First-principles data

With r2SCAN + Boltzmann transport with electron-phonon scattering, we obtain for Cr3Si-type Nb3Rh (remark: this method missed its lab check) a phonon-limited electrical resistivity at 295 K of 31.4 micro-ohm cm and an electron mean free path at 295 K, ρλ/ρph of 4.70 nm.
With PBEsol + Boltzmann transport, we obtain for Ca2Pd3Ge (R-3m, no. 166) (remark: the same calculation in r2SCAN missed its lab check) a phonon-limited electrical resistivity along a at 295 K of 17.7 micro-ohm cm, an electrical resistivity due to phonon scattering at 295 K, current along c of 7.84 micro-ohm cm and a phonon-limited electrical resistivity at 295 K, averaged over directions of 12.5 micro-ohm cm.
With r2SCAN + Boltzmann transport with electron-phonon scattering, we obtain for Ag2ScAl (Fm-3m, no. 225) (remark: this method missed its lab check) a phonon-limited electrical resistivity at 295 K of 17.3 micro-ohm cm and an electron mean free path at 295 K, ρλ/ρph of 8.18 nm.
Calculations on YAl (Pm-3m) with RPBE + Boltzmann transport with electron-phonon scattering (remark: the same calculation in r2SCAN missed its lab check; the phonons aren't converged) yield a phonon-limited electrical resistivity at 295 K of 22.0 micro-ohm cm and an electron mean free path at 295 K, ρλ/ρph of 9.74 nm.
Calculations on CaPd5 (P6/mmm, no. 191) with r2SCAN+SOC + Boltzmann transport (remark: the same calculation in r2SCAN missed its lab check) yield a phonon-limited electrical resistivity along a at 295 K of 23.9 micro-ohm cm, an electrical resistivity due to phonon scattering at 295 K, current along c of 16.9 micro-ohm cm and a phonon-limited electrical resistivity at 295 K, averaged over directions of 21.0 micro-ohm cm.
Calculations on LiIr (P-6m2, no. 187) with PBEsol + Boltzmann transport with electron-phonon scattering (remark: the same calculation in r2SCAN missed its lab check) yield a phonon-limited electrical resistivity along a at 295 K of 5.82 micro-ohm cm, an electrical resistivity due to phonon scattering at 295 K, current along c of 1470 micro-ohm cm, a resistivity due to phonon scattering at T = 295 K (1/σ_avg, with σ averaged over directions) of 8.71 micro-ohm cm and an electron mean free path at 295 K, ρλ/ρph of 8.08 nm.
Calculations on LiRhAl2 (Fm-3m, no. 225) with PBEsol + Boltzmann transport with electron-phonon scattering (remark: the same calculation in r2SCAN missed its lab check) yield a phonon-limited electrical resistivity at 295 K of 8.31 micro-ohm cm and an electron mean free path at 295 K, ρλ/ρph of 10.0 nm.
With r2SCAN + Boltzmann transport, we obtain for D022 NbPd3 (remark: this method missed its lab check) a phonon-limited electrical resistivity along a at 295 K of 11.1 micro-ohm cm, an electrical resistivity due to phonon scattering at 295 K, current along c of 19.9 micro-ohm cm and a phonon-limited electrical resistivity at 295 K, averaged over directions of 13.1 micro-ohm cm.
Calculations on sudburyite (palladium antimonide) with r2SCAN + Boltzmann transport with electron-phonon scattering (remark: this method missed its lab check) yield a phonon-limited electrical resistivity along a at 295 K of 14.0 micro-ohm cm, an electrical resistivity due to phonon scattering at 295 K, current along c of 15.7 micro-ohm cm, a resistivity due to phonon scattering at T = 295 K (1/σ_avg, with σ averaged over directions) of 14.5 micro-ohm cm and an electron mean free path at 295 K, ρλ/ρph of 7.07 nm.
Calculations on LuNi4B (P6/mmm) with RPBE + Boltzmann transport (remark: the same calculation in r2SCAN missed its lab check) yield a phonon-limited electrical resistivity along a at 295 K of 27.1 micro-ohm cm, an electrical resistivity due to phonon scattering at 295 K, current along c of 10.4 micro-ohm cm and a phonon-limited electrical resistivity at 295 K, averaged over directions of 17.7 micro-ohm cm.
Calculations on Li2RhIn (F-43m, no. 216) with PBEsol + Boltzmann transport with electron-phonon scattering (remark: the same calculation in r2SCAN missed its lab check) yield a phonon-limited electrical resistivity at 295 K of 7.81 micro-ohm cm and an electron mean free path at 295 K, ρλ/ρph of 13.5 nm.
With r2SCAN + Boltzmann transport, we obtain for η2-CuAl (remark: this method missed its lab check) an intrinsic (phonon) resistivity ρxx along a at 295 K of 5.74 micro-ohm cm, a ρyy at 295 K (phonon-limited, along b) of 3.98 micro-ohm cm, an intrinsic (phonon) electrical resistivity ρzz at 295 K of 4.81 micro-ohm cm, a xz element of the intrinsic (phonon) resistivity tensor at 295 K of 0.680 micro-ohm cm and a phonon-limited electrical resistivity at 295 K, averaged over directions of 4.69 micro-ohm cm.
Calculations on D022 TaNi3 (I4/mmm) with PBEsol + Boltzmann transport with electron-phonon scattering (remark: the same calculation in r2SCAN missed its lab check) yield a phonon-limited electrical resistivity along a at 295 K of 8.38 micro-ohm cm, an electrical resistivity due to phonon scattering at 295 K, current along c of 12.3 micro-ohm cm, a resistivity due to phonon scattering at T = 295 K (1/σ_avg, with σ averaged over directions) of 9.37 micro-ohm cm and an electron mean free path at 295 K, ρλ/ρph of 14.1 nm.
Calculations on CaAg (Cmcm, no. 63) with r2SCAN+SOC + Boltzmann transport (remark: the same calculation in r2SCAN missed its lab check) yield a phonon-limited electrical resistivity along a at 295 K of 15.4 micro-ohm cm, an electron-phonon resistivity at 295 K along [010] of 13.8 micro-ohm cm, an electrical resistivity due to phonon scattering at 295 K, current along c of 7.65 micro-ohm cm and a phonon-limited electrical resistivity at 295 K, averaged over directions of 11.2 micro-ohm cm.
Calculations on CaPb (P4/mmm, no. 123) with PBEsol + Boltzmann transport with electron-phonon scattering (remark: the same calculation in r2SCAN missed its lab check; the lattice has imaginary phonons at 295 K in one or more functionals; the phonons aren't converged) yield a phonon-limited electrical resistivity along a at 295 K of 12.4 micro-ohm cm, an electrical resistivity due to phonon scattering at 295 K, current along c of 38.1 micro-ohm cm, a resistivity due to phonon scattering at T = 295 K (1/σ_avg, with σ averaged over directions) of 16.0 micro-ohm cm and an electron mean free path at 295 K, ρλ/ρph of 9.13 nm.
Calculations on NiCuSb2 (P-3m1) with r2SCAN+SOC + Boltzmann transport (remark: the same calculation in r2SCAN missed its lab check) yield a phonon-limited electrical resistivity along a at 295 K of 8.03 micro-ohm cm, an electrical resistivity due to phonon scattering at 295 K, current along c of 13.9 micro-ohm cm and a phonon-limited electrical resistivity at 295 K, averaged over directions of 9.35 micro-ohm cm.